Relaxed structures from a DFT study of the reaction GeCl4(g) → GeCl3* + Cl* (dissociative adsorption) at the two atoms of the upper terrace's last dimer (bare Si and bare Si) on otherwise H-covered Si(001)-2×1 with rebonded SB steps

They can include metastable forms and reference structures, such as a clean host or a free molecule. Learned potentials proposed many of the starting structures, and made any amorphous part.

A slab (Cl4GeH90Si204), relaxed in r2SCAN+rVV10 with the first 128 atoms held:
299
Lattice="15.3748 0 0 0 30.7495 0 0 0 27.5" pbc="T T F"
H 1.922 0.789 6
H 5.766 0.789 6
H 9.609 0.789 6
H 13.453 0.789 6
H 1.922 3.055 6
H 5.766 3.055 6
H 9.609 3.055 6
H 13.453 3.055 6
H 1.922 4.633 6
H 5.766 4.633 6
H 9.609 4.633 6
H 13.453 4.633 6
H 1.922 6.899 6
H 5.766 6.899 6
H 9.609 6.899 6
H 13.453 6.899 6
H 1.922 8.476 6
H 5.766 8.476 6
H 9.609 8.476 6
H 13.453 8.476 6
H 1.922 10.742 6
H 5.766 10.742 6
H 9.609 10.742 6
H 13.453 10.742 6
H 1.922 12.32 6
H 5.766 12.32 6
H 9.609 12.32 6
H 13.453 12.32 6
H 1.922 14.586 6
H 5.766 14.586 6
H 9.609 14.586 6
H 13.453 14.586 6
H 1.922 16.164 6
H 5.766 16.164 6
H 9.609 16.164 6
H 13.453 16.164 6
H 1.922 18.43 6
H 5.766 18.43 6
H 9.609 18.43 6
H 13.453 18.43 6
H 1.922 20.007 6
H 5.766 20.007 6
H 9.609 20.007 6
H 13.453 20.007 6
H 1.922 22.273 6
H 5.766 22.273 6
H 9.609 22.273 6
H 13.453 22.273 6
H 1.922 23.851 6
H 5.766 23.851 6
H 9.609 23.851 6
H 13.453 23.851 6
H 1.922 26.117 6
H 5.766 26.117 6
H 9.609 26.117 6
H 13.453 26.117 6
H 1.922 27.695 6
H 5.766 27.695 6
H 9.609 27.695 6
H 13.453 27.695 6
H 1.922 29.961 6
H 5.766 29.961 6
H 9.609 29.961 6
H 13.453 29.961 6
Si 1.922 1.922 6.968
Si 5.766 1.922 6.968
Si 9.609 1.922 6.968
Si 13.453 1.922 6.968
Si 1.922 5.766 6.968
Si 5.766 5.766 6.968
Si 9.609 5.766 6.968
Si 13.453 5.766 6.968
Si 1.922 9.609 6.968
Si 5.766 9.609 6.968
Si 9.609 9.609 6.968
Si 13.453 9.609 6.968
Si 1.922 13.453 6.968
Si 5.766 13.453 6.968
Si 9.609 13.453 6.968
Si 13.453 13.453 6.968
Si 1.922 17.297 6.968
Si 5.766 17.297 6.968
Si 9.609 17.297 6.968
Si 13.453 17.297 6.968
Si 1.922 21.14 6.968
Si 5.766 21.14 6.968
Si 9.609 21.14 6.968
Si 13.453 21.14 6.968
Si 1.922 24.984 6.968
Si 5.766 24.984 6.968
Si 9.609 24.984 6.968
Si 13.453 24.984 6.968
Si 1.922 28.828 6.968
Si 5.766 28.828 6.968
Si 9.609 28.828 6.968
Si 13.453 28.828 6.968
Si 0 1.922 8.327
Si 3.844 1.922 8.327
Si 7.687 1.922 8.327
Si 11.531 1.922 8.327
Si 0 5.766 8.327
Si 3.844 5.766 8.327
Si 7.687 5.766 8.327
Si 11.531 5.766 8.327
Si 0 9.609 8.327
Si 3.844 9.609 8.327
Si 7.687 9.609 8.327
Si 11.531 9.609 8.327
Si 0 13.453 8.327
Si 3.844 13.453 8.327
Si 7.687 13.453 8.327
Si 11.531 13.453 8.327
Si 0 17.297 8.327
Si 3.844 17.297 8.327
Si 7.687 17.297 8.327
Si 11.531 17.297 8.327
Si 0 21.14 8.327
Si 3.844 21.14 8.327
Si 7.687 21.14 8.327
Si 11.531 21.14 8.327
Si 0 24.984 8.327
Si 3.844 24.984 8.327
Si 7.687 24.984 8.327
Si 11.531 24.984 8.327
Si 0 28.828 8.327
Si 3.844 28.828 8.327
Si 7.687 28.828 8.327
Si 11.531 28.828 8.327
Si 0 3.843 9.63
Si 3.843 3.843 9.63
Si 7.687 3.843 9.63
Si 11.531 3.843 9.63
Si 3.867 11.526 9.616
Si 7.674 11.526 9.615
Si 11.558 11.523 9.611
Si 15.359 11.526 9.615
Si 3.863 26.911 9.615
Si 7.667 26.911 9.615
Si 11.551 26.911 9.615
Si 15.355 26.911 9.615
Si 3.868 15.381 9.672
Si 7.666 15.381 9.672
Si 11.546 15.38 9.676
Si 15.344 15.381 9.675
Si 3.878 19.218 9.713
Si 7.657 19.22 9.709
Si 11.566 19.22 9.709
Si 15.343 19.219 9.712
Si 3.868 23.058 9.667
Si 7.662 23.058 9.666
Si 11.556 23.057 9.668
Si 15.349 23.057 9.669
Si 0 7.715 9.791
Si 3.845 7.716 9.793
Si 7.683 7.715 9.791
Si 11.531 7.716 9.793
Si 3.845 30.719 9.794
Si 7.685 30.72 9.794
Si 11.533 30.719 9.794
Si 15.373 30.719 9.794
Si 1.922 3.843 10.944
Si 5.765 3.842 10.944
Si 9.609 3.84 10.944
Si 13.453 3.841 10.944
Si 1.925 11.496 10.869
Si 9.621 11.481 10.859
Si 9.608 23.067 10.949
Si 1.922 26.941 10.869
Si 9.609 26.946 10.867
Si 5.771 11.574 10.958
Si 13.457 11.573 10.957
Si 1.919 15.381 10.956
Si 9.603 15.378 10.973
Si 1.923 19.218 11.008
Si 9.612 19.232 11.003
Si 1.922 23.058 10.951
Si 5.765 26.86 10.957
Si 13.453 26.859 10.957
Si 5.768 15.429 11.076
Si 13.443 15.429 11.085
Si 5.765 23.014 11.069
Si 13.452 23.012 11.073
Si 9.605 7.746 11.23
Si 1.922 7.755 11.233
Si 5.763 7.772 11.242
Si 13.456 7.767 11.236
Si 5.769 19.222 11.176
Si 13.454 19.223 11.176
Si 1.922 30.679 11.233
Si 5.765 30.66 11.244
Si 9.609 30.681 11.232
Si 13.453 30.66 11.244
Si 1.923 13.392 12.162
Si 9.605 13.378 12.17
Si 1.922 25.045 12.161
Si 9.608 25.051 12.159
Si 5.764 13.466 12.337
Si 13.459 13.462 12.343
Si 1.92 17.269 12.309
Si 9.606 17.281 12.316
Si 1.923 21.171 12.302
Si 9.606 21.182 12.298
Si 5.766 24.971 12.337
Si 13.452 24.97 12.339
Si 1.922 2.009 12.428
Si 5.765 2.002 12.426
Si 9.609 2.008 12.429
Si 13.453 2.002 12.426
Si 1.922 5.676 12.429
Si 5.765 5.681 12.426
Si 9.608 5.671 12.427
Si 13.453 5.68 12.425
Si 1.923 9.846 12.524
Si 9.595 9.83 12.51
Si 13.462 9.862 12.549
Si 1.922 28.589 12.525
Si 9.608 28.594 12.522
Si 5.762 9.869 12.556
Si 5.769 17.275 12.561
Si 13.46 17.281 12.567
Si 5.767 21.173 12.553
Si 13.451 21.17 12.558
Si 5.764 28.561 12.557
Si 13.454 28.561 12.557
Si 3.845 2.637 13.642
Si 7.685 2.635 13.642
Si 11.533 2.636 13.641
Si 15.373 2.637 13.642
Si -0.002 5.047 13.642
Si 3.845 5.048 13.642
Si 7.685 5.046 13.642
Si 11.532 5.047 13.64
Si 0.067 13.127 13.573
Si 3.783 13.129 13.566
Si 7.741 13.116 13.571
Si 11.484 13.053 13.563
Si 0.062 25.306 13.567
Si 3.782 25.306 13.566
Si 7.749 25.314 13.565
Si 11.467 25.317 13.565
Si 0.025 10.627 13.736
Si 3.82 10.63 13.735
Si 7.7 10.62 13.735
Si 11.506 10.569 13.722
Si 0.023 27.804 13.736
Si 3.82 27.804 13.735
Si 7.711 27.809 13.733
Si 11.506 27.811 13.733
Si 0.12 17.182 13.82
Si 3.731 17.181 13.804
Si 7.801 17.193 13.823
Si 11.426 17.259 13.826
Si 0.117 21.263 13.8
Si 3.731 21.262 13.8
Si 7.802 21.278 13.801
Si 11.409 21.288 13.8
Si 10.604 15.082 14.479
Si 0.721 15.06 14.907
Si 3.14 15.065 14.898
Si 8.378 15.074 14.863
Si 0.713 23.374 14.9
Si 3.134 23.373 14.9
Si 8.397 23.388 14.9
Si 10.816 23.393 14.9
H -0.001 2.11 15.039
H 3.844 2.11 15.039
H 7.686 2.108 15.039
H 11.532 2.11 15.039
H 3.844 5.574 15.039
H 7.687 5.573 15.039
H 11.531 5.575 15.038
H 15.373 5.574 15.039
Si 0.729 19.231 14.978
Si 3.141 19.223 14.976
Si 8.383 19.25 14.988
Si 10.793 19.283 15
H 0.038 10.133 15.145
H 3.804 10.139 15.145
H 7.729 10.119 15.141
H 11.489 10.097 15.138
H 0.039 28.296 15.145
H 3.804 28.296 15.145
H 7.727 28.301 15.143
H 11.491 28.303 15.143
H 0.255 15.046 16.324
H 3.623 15.065 16.312
H 0.228 23.37 16.313
H 3.619 23.371 16.313
H 7.907 23.383 16.312
H 11.306 23.385 16.312
H 3.63 19.225 16.387
H 0.256 19.255 16.394
H 7.894 19.254 16.4
H 11.287 19.289 16.407
Cl 13.627 17.347 17.237
Cl 12.503 14.091 17.423
Ge 12.392 16.01 18.319
Cl 10.396 16.702 18.284
Cl 13.073 15.885 20.316
